r2SCAN run on Ti2MoCo6Al3 (P4/mmm) (remark: doubtful: it includes the strain energy of another functional's geometry) finished: formation energy per atom = -0.38 eV/atom
rev-vdW-DF2 run on Co4STe3 (P4mm) finished: formation energy per atom = -0.20 eV/atom
rSCAN run on InGa4AlP6 (Pmm2) (remark: doubtful: it includes the strain energy of another functional's geometry) finished: formation energy per atom = -0.53 eV/atom
LDA run on Y3Pd2Zn4 (C2/m) (remark: doubtful: it includes the strain energy of another functional's geometry) finished: formation energy per atom = -0.62 eV/atom
PBEsol run on Ta6PdGa (Pm-3) finished: formation energy per atom = -0.13 eV/atom
PBEsol run on BaMgAuSi2 (I-4m2) finished: formation energy per atom = -0.49 eV/atom
LDA run on YInS3 (Cmc2_1) finished: formation energy per atom = -1.42 eV/atom
PBEsol run on Cs2NaCoC6N6 (Fm-3m) finished: formation energy per atom = -0.16 eV/atom